When Ba<sub>2</sub>YGeSe<sub>5</sub> (No. 36) is calculated with r2SCAN+rVV10, the principal EFG component V<sub>zz</sub> at the Y site is 4.21 ×10²¹ V/m², the η of the EFG at Y is 0.70, the principal EFG component V<sub>zz</sub> at the Ge site is -8.23 ×10²¹ V/m², the η of the EFG at Ge is 0.66, the magnitude of e²qQ/h at the Ge site is 39.0 MHz and the highest ν<sub>NQR</sub>(Ge) is 6.26 MHz.